Computed values

gaseous BBr3(PMe3), name: tribromo(trimethylphosphine)boron | binary-encounter-Bethe (BEB) theory on G0W0 levels//ωB97X-D3(BJ) (remark: not checked against measurements) | total electron-impact ionization cross section at 10 eV 0.291 Å² | total electron-impact ionization cross section at 12 eV 2.34 Å² | total electron-impact ionization cross section at 15 eV 6.23 Å² | total electron-impact ionization cross section at 20 eV 13.1 Å² | total electron-impact ionization cross section at 30 eV 22.0 Å² | total electron-impact ionization cross section at 50 eV 28.1 Å²
gaseous FeCpCl(CO)2, name: dicarbonylchloro(cyclopentadienyl)iron | binary-encounter-Bethe (BEB) theory on G0W0 levels//ωB97X-D3(BJ) (remark: not checked against measurements) | total electron-impact ionization cross section at 10 eV 0.376 Å² | total electron-impact ionization cross section at 12 eV 1.53 Å² | total electron-impact ionization cross section at 15 eV 3.50 Å² | total electron-impact ionization cross section at 20 eV 7.89 Å² | total electron-impact ionization cross section at 30 eV 15.2 Å² | total electron-impact ionization cross section at 50 eV 22.0 Å²